Calculated properties

| Crystal | Space group | Case | Theory | Result |
|---|---|---|---|---|
| NiCo₃ | P6₃/mmc, no. 194 | neutral H interstitial defect (Hᵢ), 24-site supercell | vdW-DF-cx | mean density of states in a window of roughly ±0.4 eV centred on E_F 0.862 states/eV per atom; spin polarisation near the Fermi level -54.23 %; total spin moment per cell 32.62 μ_B; maximum site-projected spin moment 1.630 μ_B |
| Ag₆Y₂Ca | P6/mmm, no. 191 | neutral H interstitial defect (Hᵢ), 27-site supercell | r2SCAN+D3(BJ)-ATM | mean density of states in a window of roughly ±0.4 eV centred on E_F 0.523 states/eV per atom |
| In5AlN4As2 | P3m1 | Cd substituting for In (site 1 of 5), 1 in 15 | HSE | mean density of states in a window of roughly ±0.4 eV centred on E_F 0.117 states/eV per atom |
| SnLaSe | I4/mmm, no. 139 | neutral Sn antisite on the Se site (Sn_Se), 30-site supercell | r2SCAN+SOC | mean density of states in a window of roughly ±0.4 eV centred on E_F 0.317 states/eV per atom |